Simulation summary

GaN in P63mc, threading edge (a-type) dislocation, Burgers vector 1/3⟨11-20⟩, line along [0001], glide plane (1-100), core structure: 5/7 ring, dipole array with cores 17 Å apart by DFT-r2SCAN (remark: not checked against measurements) => d_min(Ga-N) at the core 1.87 Å, maximum Ga–N bond length at the dislocation core 2.10 Å, homonuclear Ga-Ga bond length at the core 2.23 Å, homonuclear N-N bond length at the core 1.57 Å